Calculated properties

Calculations on TiW4Si3 (titanium tungsten silicide) (I4/mcm, #140) with r2SCAN meta-GGA yield a bulk modulus of 254 GPa.
Calculations on V4N5 (vanadium nitride) (P63/mmc, #194) with DFT (PBEsol) yield a volume of 8.3 Å³ per atom.
With r2SCAN meta-GGA, we obtain for UW4C4 (uranium tungsten carbide) (I4/m, #87) a volume of 12.3 Å³ per atom.
With r2SCAN meta-GGA, we obtain for PbLaY3Ge3O13 (P63, #173) a shear modulus of 43 GPa and a Young's modulus of 116 GPa.
With Boltzmann transport at a constant relaxation time (r2SCAN's bands fitted to HSE06's, with spin-orbit coupling), we obtain for TlRh5S8 (P-1) (temperature: 600, bands: hse06, doping: 19) a Seebeck coefficient with 10¹⁹ electrons per cm³ at 600 K from the bands alone of -417 μV/K, a conductivity mass with 10¹⁹ electrons per cm³ at 600 K of 0.81 mₑ, a complexity factor with 10¹⁹ electrons per cm³ at 600 K of 2.0, a peak power factor with electrons at 600 K for 10 fs of 18.2 μW/(cm K²), a peak power factor with electrons at 600 K for 10 fs along the best axis of 20.3 μW/(cm K²) and a ratio of the best axis's peak power factor with electrons at 600 K to the worst axis's at that doping of 1.4.
Calculations on the (001) surface plane of NiV2O6 (nickel vanadium oxide) (C2/m, #12) with r2SCAN meta-GGA yield a surface energy of 0.36 J/m².
With r2SCAN meta-GGA, we obtain for the Li-Sr-Ca compound Li6SrCa6 (Immm, #71) a formation energy of 0.02 eV per atom.
With anisotropic Eliashberg theory in r2SCAN, we obtain for YSc7O7 (yttrium scandium oxide) (F-43m, #216) (spin-orbit: if heavy) a superconducting temperature by anisotropic Eliashberg theory in r2SCAN, with any correction for spin-orbit coupling of 16.2 K.